crystal	space group	functional	calculated band gap [eV]
Rb4MgCdPb2	C2/m	HSE06	0.23
Ca2Au2BiSb	Pm	r²SCAN+rVV10	0.00
BaAl2GeS6	P1	HSE06	3.88
Sc2Au8Zn	Immm	r2SCAN	0.00